{"formula": "BeP₂", "sg": "P2₁/c", "case": "(001) surface plane, slab thickness = 3.4 Å", "xc": "r2SCAN", "electron affinity [eV]": 4.6}
{"formula": "Nb₂MnSi₂", "sg": "P4/mbm", "case": "antimony-on-silicon substitution, substitution level 1/12", "xc": "HSE12s", "remark": "not the ground state", "density of states within about 0.4 eV of the Fermi level [states/eV per atom]": 0.344, "spin polarisation near the Fermi level [%]": 56.90, "net spin moment of the cell [μB]": 20.27, "largest spin moment on one atom [μB]": 4.197}
{"formula": "BeCd₃S₄", "sg": "I-42m", "case": "(100) surface plane, slab thickness = 11.2 Å", "xc": "r2SCAN+rVV10", "surface energy [J/m²]": 1.3}
{"formula": "Sc₅Co₄Ga", "sg": "P4/mmm", "case": "(110) surface plane, slab thickness = 4.4 Å", "xc": "r2SCAN", "net moment [μB per atom]": 0.2}
{"formula": "La₂AsSe", "sg": "I4₁/amd", "case": "(001) surface plane, slab thickness = 12.1 Å", "xc": "PBEsol", "remark": "doubtful", "work function [eV]": 2.8}
{"formula": "Ti₃IrCo₂", "sg": "P-3m1", "xc": "SevenNet-0 (machine-learned potential)", "elastic constant C44 [GPa]": 11.02, "Poisson's ratio (Hill average)": 0.450, "longitudinal speed of sound in a polycrystal [km/s]": 4.641, "transverse speed of sound in a polycrystal [km/s]": 1.404, "elastic Debye temperature [K]": 197.8}
{"formula": "Al₂Ga₂Se₃S₂", "sg": "Cm", "xc": "HSE06", "density of states within about 0.4 eV of the Fermi level [states/eV per atom]": 0.178}
{"formula": "La₇Ir₃", "sg": "P6₃mc", "case": "neutral lanthanum vacancy (site 3 of 3), 40-atom supercell, La-rich conditions", "xc": "PET-OMAD-S (machine-learned potential)", "defect formation energy [eV]": 1.6}